Computed values

crystal	functional	remark	total thermal conductivity (100 K) [W/(m K)]	total thermal conductivity (150 K) [W/(m K)]	total thermal conductivity (200 K) [W/(m K)]	total thermal conductivity (250 K) [W/(m K)]	total thermal conductivity (400 K) [W/(m K)]	total thermal conductivity (500 K) [W/(m K)]
amorphous Ti53Si32Cu15	DFT-r2SCAN	a learned potential made the glass; this method failed its lab check	1.61	2.32	2.96	3.58	5.43	6.66
a-W₀.₆₂N₀.₃₈	DFT-r2SCAN	a learned potential made the glass; this method failed its lab check	1.45	2.03	2.58	3.13	4.76	5.85